First-principles data

| compound | symmetry | system | functional | result | observed |
|---|---|---|---|---|---|
| K3(BH4)Cl2 | No. 119 | - | r²SCAN+rVV10 | crystal density 1.76 g cm⁻³; energy above the convex hull of competing phases 6 meV/atom; cohesive energy per atom 3.29 eV/atom | - |
| Li4Ga2Si2O9 | No. 1 | - | r²SCAN | crystal density 3.31 g cm⁻³; energy above the convex hull of competing phases 40 meV/atom; cohesive energy per atom 5.28 eV/atom | - |
| TaH2 | No. 62 | - | r²SCAN | crystal density 13.12 g cm⁻³; energy above the convex hull of competing phases 32 meV/atom; density of states at the Fermi energy 0.24 per eV per atom | - |
| KSrNbO4 | No. 129 | - | r²SCAN | crystal density 4.50 g cm⁻³; cohesive energy per atom 5.82 eV/atom | - |
| TaSeS3 | No. 2 | - | r²SCAN+rVV10 | crystal density 5.29 g cm⁻³; energy above the convex hull of competing phases 114 meV/atom; cohesive energy per atom 4.71 eV/atom | - |
| ZnHCl | P212121 | - | r²SCAN+rVV10 | crystal density 3.20 g cm⁻³; energy above the convex hull of competing phases 39 meV/atom; cohesive energy per atom 2.45 eV/atom | - |
| TlBa2TeO6 | No. 148 | - | r²SCAN | crystal density 7.41 g cm⁻³; energy above the convex hull of competing phases 14 meV/atom; cohesive energy per atom 4.53 eV/atom; density of states at the Fermi energy 0.12 per eV per atom | - |
| BaAgPS4 | No. 82 | - | r²SCAN | crystal density 3.80 g cm⁻³; energy above the convex hull of competing phases 9 meV/atom; cohesive energy per atom 3.89 eV/atom | - |
| Ge2TeCl2 | No. 164 | - | r²SCAN+rVV10 | crystal density 4.41 g cm⁻³; energy above the convex hull of competing phases 123 meV/atom; cohesive energy per atom 3.13 eV/atom | - |
| L12 YAl3 | - | - | r²SCAN | crystal density 3.70 g cm⁻³; energy above the convex hull of competing phases 34 meV/atom; cohesive energy per atom 4.17 eV/atom; density of states at the Fermi energy 0.29 per eV per atom | YAl3 (phase not stated): density = 3.613 g/cm³ (X-ray density) |
| Li2Mg4Hf9N14 | No. 166 | - | r²SCAN+rVV10 | crystal density 9.96 g cm⁻³; energy above the convex hull of competing phases 20 meV/atom; cohesive energy per atom 6.51 eV/atom; density of states at the Fermi energy 0.06 per eV per atom | - |
| CuMg2TaO5 | No. 8 | - | r²SCAN | crystal density 6.09 g cm⁻³; cohesive energy per atom 5.88 eV/atom | - |
| Ca2AuAs | Fm-3m | - | r²SCAN | crystal density 6.20 g cm⁻³; energy above the convex hull of competing phases 57 meV/atom; cohesive energy per atom 3.71 eV/atom | - |
| V2B2C | No. 166 | - | r²SCAN | crystal density 5.41 g cm⁻³; energy above the convex hull of competing phases 99 meV/atom; cohesive energy per atom 6.50 eV/atom; density of states at the Fermi energy 0.48 per eV per atom | - |
| InGaS2 | No. 140 | - | r²SCAN+rVV10 | crystal density 4.52 g cm⁻³; cohesive energy per atom 3.61 eV/atom | - |
| Li3SbS4 | No. 31 | - | r²SCAN | crystal density 2.56 g cm⁻³; energy above the convex hull of competing phases -30 meV/atom; cohesive energy per atom 3.38 eV/atom | - |
| Zr3O4F4 | I-42m | - | r²SCAN | crystal density 5.26 g cm⁻³; cohesive energy per atom 6.71 eV/atom | - |
| Rb2NaAs | P63/mmc | - | r²SCAN+rVV10 | crystal density 3.19 g cm⁻³; energy above the convex hull of competing phases -16 meV/atom; cohesive energy per atom 1.94 eV/atom | - |
| Li4Al3Si3O12Cl | P-43n | - | r²SCAN+rVV10 | crystal density 2.36 g cm⁻³; energy above the convex hull of competing phases 12 meV/atom; cohesive energy per atom 5.92 eV/atom | - |
| YCCl | No. 14 | - | r²SCAN+rVV10 | crystal density 3.78 g cm⁻³; energy above the convex hull of competing phases 56 meV/atom; cohesive energy per atom 5.96 eV/atom; density of states at the Fermi energy 0.21 per eV per atom | - |
| BaSrO2 | R-3m | - | r²SCAN+rVV10 | crystal density 5.64 g cm⁻³; energy above the convex hull of competing phases 22 meV/atom; cohesive energy per atom 5.38 eV/atom | - |
| Na3AlF6 | No. 230 | no spin | r²SCAN+rVV10 | crystal density 2.61 g cm⁻³; cohesive energy per atom 4.58 eV/atom | Na3AlF6 (cryolite, monoclinic, P21/c): density = 2.97 g/cm³ (specific gravity) |
| HfZr3 | No. 221 | - | r²SCAN | crystal density 8.12 g cm⁻³; energy above the convex hull of competing phases 99 meV/atom; cohesive energy per atom 5.78 eV/atom; density of states at the Fermi energy 1.41 per eV per atom | - |
| Pb5Bi2O4F8 | No. 2 | - | r²SCAN+rVV10 | crystal density 8.16 g cm⁻³; energy above the convex hull of competing phases 83 meV/atom; cohesive energy per atom 4.11 eV/atom | - |